Calculated properties

crystal & symmetry & system & measured & functional & result \\
\hline
CuNaSe$_{4}$SnZn & I$\bar{4}$, no. 82 & - & - & r2SCAN & formation energy -0.64 eV/atom \\
O$_{8}$TiZn$_{6}$ & Fm$\bar{3}$m, no. 225 & - & - & MS0 & volume 10.5 Å³/atom \\
MgO & P4$_{2}$/mnm, no. 136 & - & MgO (Fm-3m): band gap = 7.7 eV (approximate) & HSE06 & computed band gap 5.12 eV \\
BaBi2Se4 & R-3m & on the lattice of BaBi2S4 & - & r²SCAN+rVV10 & lowest optical phonon at the zone centre (negative if imaginary) 36.71 cm⁻¹ \\
HfS$_{4}$Si & I4$_{1}$/amd, no. 141 & - & - & PBEsol & lowest optical phonon at the zone centre (negative if imaginary) -53.27 cm⁻¹; mean electronic relative permittivity 8.805; long-wavelength refractive index (mean over directions) 2.967; birefringence (extraordinary less ordinary index) 0.272 \\
CaF$_{6}$W & P312, no. 149 & - & - & PBEsol & formation energy -2.84 eV/atom \\
Ag$_{2}$Au & I4/mmm, no. 139 & +3% (001) biaxial strain & - & HSEsol+SOC & computed band gap 0.00 eV \\
Ti4Nb7Mo & I4/mmm & - & - & BEEF-vdW & volume 17.5 Å³/atom \\
ordered GaAlTe$_{1.5}$S$_{1.5}$ & Cm, no. 8 & - & - & HSE06+D3(BJ) & formation energy -0.73 eV/atom \\
ordered Cd$_{0.2}$Zn$_{0.8}$Se$_{0.8}$Te$_{0.2}$ & Imm2, no. 44 & under an applied pressure of 0.5 GPa & - & PBEsol & volume 24.3 Å³/atom \\
chalcopyrite N$_{2}$SnZn & I$\bar{4}$2d, no. 122 & -0.5% (001) biaxial strain & - & PET-MAD-S 1.6 (machine-learned potential) & lowest optical phonon at the zone centre (negative if imaginary) 144.7 cm⁻¹ \\
CaO$_{4}$W & I4$_{1}$/a, no. 88 & [001] axis strained uniaxially by -2% & - & PBEsol & energy relative to the unstrained cell 1.821 meV/atom; uniaxial stress, positive in tension -2.312 GPa \\
Ca4PBiCl2 & P2/m & - & - & HSE06 & highest zone-centre vibration of the computed cell 264.8 cm⁻¹ \\
ordered HfS$_{1.5}$Se$_{0.5}$ & C2/m, no. 12 & - & - & HSE06+D3(BJ) & computed band gap 1.23 eV \\
ordered InSbSe$_{0.5}$S$_{0.5}$Te$_{2}$ & P2/m, no. 10 & - & - & r²SCAN+D4 & density of states within about 0.2 eV of the Fermi level 0.323 states/eV per atom \\
ordered In$_{0.5}$Ga$_{0.5}$As$_{0.25}$Sb$_{0.75}$ & Pmm2, no. 25 & +2% (100) biaxial strain & - & SG4 & lowest optical phonon at the zone centre (negative if imaginary) 36.71 cm⁻¹ \\